Simulation summary

hexagonal La2O3, Ge_La-Va_O complex, charge 0, spin 1/2, on the O site with 4 La at a mean 2.39 Å, about Cs symmetry, nucleus: La with 7 O at 2.34 to 2.94 Å, 3.89 Å from the atom with the most spin, mean of 2 alike
functional: PBEsol on HSE06 geometries
remark: this charge is never the stable one; the isotropic part lacks core polarization
isotropic part of the ¹³⁹La hyperfine tensor: 9.28 MHz
¹³⁹La dipolar hyperfine term A_dip (A∥ = A_iso + 2A_dip): 2.42 MHz